Simulation summary

Q: What does HSE12s give for PdNb2S4Se2 (C2/m) (-1% uniaxial strain along [010])?
A: The density of electronic states g(E) within roughly 0.2 eV on either side of the Fermi level is 0.142 states/eV per atom.

Task: estimate the LDA result for Mo2NbSb (P4_2/mmc).
Answer: density of electronic states g(E) within roughly 0.2 eV on either side of the Fermi level 0.534 states/eV per atom